DFT results

crystal & symmetry & method & remark & top optical phonon [cm⁻¹] \\
\hline
Ba2Cu(AsO4)2 & C2/m & r2SCAN & without LO-TO splitting & 885 \\
DyCo2Ge2 & I4/mmm & r2SCAN & without LO-TO splitting & 298 \\
Ni2CoO2(BO3) & Pbam & r2SCAN+U & without LO-TO splitting & 1358 \\
Si2Te3S & Cm & r2SCAN+rVV10 & without LO-TO splitting & 519 \\
tetragonal Y$_{2}$Ba$_{3}$F$_{12}$ & P4/mbm & r2SCAN & without LO-TO splitting & 457 \\
orthorhombic BeLi$_{2}$Cl$_{4}$ & Pnma & r2SCAN & without LO-TO splitting & 604 \\
TiRhAs & F-43m & r2SCAN & without LO-TO splitting & 254 \\
B2 RuGa & Pm-3m & r2SCAN & without LO-TO splitting & 220 \\
orthorhombic NiMg$_{3}$O$_{4}$ & Cmmm & r2SCAN+U & without LO-TO splitting & 584 \\
monoclinic PSe & C2/m & r2SCAN+rVV10 & without LO-TO splitting & 464 \\
tetragonal AgHf$_{2}$ & I4/mmm & r2SCAN & without LO-TO splitting & 162 \\
rhombohedral Sn$_{5}$P$_{6}$O$_{24}$ & R$\bar{3}$ & r2SCAN & has imaginary modes; without LO-TO splitting & 1214 \\
rhombohedral NbSr$_{3}$LiO$_{6}$ & R$\bar{3}$c & r2SCAN & without LO-TO splitting & 727 \\
Mg2HgSe3 & Cc & r2SCAN+rVV10 & without LO-TO splitting & 303 \\
rhombohedral TiMgN$_{2}$ & R$\bar{3}$m & r2SCAN & has imaginary modes; without LO-TO splitting & 697 \\
tetragonal CrScSr$_{2}$AsO$_{3}$ & P4/nmm & r2SCAN & has imaginary modes; without LO-TO splitting & 654 \\